Calculated properties

With r2SCAN, we obtain for BeZnS₂ in Cm (remark: signs depend on the cell's orientation) a frequency-doubling coefficient d11 of 5.92 pm/V, a frequency-doubling coefficient d32 of -4.54 pm/V, a frequency-doubling coefficient d13 of -3.73 pm/V, a frequency-doubling coefficient d33 of 3.42 pm/V, a frequency-doubling coefficient d31 of 2.58 pm/V and a frequency-doubling coefficient d12 of -2.28 pm/V.

Calculations on BaLa2(Te3O8)(TeO3)2 in C2/c with r2SCAN yield a high-frequency dielectric constant of 4.04, a phonon contribution to the static permittivity of 16.4, a refractive index n of 2.01, a n_max − n_min of 0.118, a normal-incidence reflectivity from ε_∞ of 0.112 and an α_e of 44.1 Å³ per formula unit.